Task: estimate the transition-state theory on optB88-vdW//r2SCAN+rVV10 result for the reaction O-[C3H7Cl2Si]* + HfCl4 → O-HfCl3* + [C3H7Cl2Si]Cl* at a full inhibitor layer of trichloro(propyl)silane (bound by Si(nPr)Cl3 + H* → SiC3H7Cl2* + HCl; 2.5 per nm²), less one molecule per cell, on amorphous HfO2 with 6.7 OH/nm² (1.19 nm² cell, gas at 10 Pa) (remark: not checked against measurements; an unconfirmed saddle; one patch of a glass that a learned potential made; the product can fall back, so it assumes a further step that takes 1 s; with estimated vibrations).
Answer: log10 of the site-normalized net reaction rate in s⁻¹ at 150 °C, with competing channels neglected -14.4, log10 of the site-normalized net reaction rate in s⁻¹ at 250 °C, with competing channels neglected -11.6 and log10 of the site-normalized net reaction rate in s⁻¹ at 350 °C, with competing channels neglected -10.0

Q: What does transition-state theory on rev-vdW-DF2//r2SCAN+rVV10 give for the reaction Co(C5H5)* + H2 → CoH* + CpH on TiN(111), with a full layer of O in the places of the next N, and H on one O in three, carrying the product of O-H* + CoCp2 → O-Co(C5H5)* + CpH (0.93 nm² cell, gas at 10 Pa) (remark: not checked against measurements; the precursor's own reaction is doubtful; the reference surface isn't in its lowest form)?
A: The log10 of the site-normalized net reaction rate in s⁻¹ at 150 °C, with competing channels neglected is -14.1, the log10 of the site-normalized net reaction rate in s⁻¹ at 250 °C, with competing channels neglected is -12.6, the log10 of the site-normalized net reaction rate in s⁻¹ at 350 °C, with competing channels neglected is -9.5 and the log10 of the site-normalized net reaction rate in s⁻¹ at 450 °C, with competing channels neglected is -7.3.